DFT results

| crystal | space group | method | elastic-constant Debye temperature TD [K] |
|---|---|---|---|
| BeCdGeS4 | I-4 | DFT-PBEsol | 320.4 |